Calculated properties

According to r2SCAN meta-GGA, Nb<sub>2</sub>Ru<sub>3</sub>Ge<sub>2</sub> (niobium ruthenium germanide) (space group R3m) has an incompressibility of 224 GPa.
According to r2SCAN meta-GGA, orthorhombic MnFeP (space group Pnma) has an incompressibility of 188 GPa.